Calculated properties

Task: estimate the HSE06 result for V_O near the a-Al₂O₃/a-InGa₃Zn₂O₈ interface (within a-Al₂O₃, 1.9 Å beyond interface 2, first shell of 2 Al) (remark: one site in one model; one charge is only metastable; not converged with the cell's size; a lower structure may be missing; this method missed its lab check).
Answer: transition level above valence band of amorphous InGa3Zn2O8 (+2/+1) 4.59 eV, transition level below conduction band of amorphous InGa3Zn2O8 (+2/+1) -1.72 eV, transition level above valence band of amorphous Al2O3 (+2/+1) 4.24 eV, transition level below conduction band of amorphous Al2O3 (+2/+1) 1.19 eV, transition level above valence band of amorphous InGa3Zn2O8 (+2/0) 3.88 eV and transition level below conduction band of amorphous InGa3Zn2O8 (+2/0) -1.02 eV

Task: estimate the TASK result for hydrogen interstitial near the heterointerface of an amorphous HfO₂ film on amorphous InGa₃Zn₂O₈ (6.3 Å from interface 1 in a-InGa₃Zn₂O₈, bonded to 1 O for q = +1 and to 1 Ga + 1 Zn for q = -1) (remark: one site in one model; one charge is only metastable; the glass itself may hold the carrier; includes a wider rearrangement of the stack; not converged with the cell's size; the same calculation in HSE06 missed its lab check).
Answer: transition level above valence band of amorphous InGa3Zn2O8 (+1/-1) 2.93 eV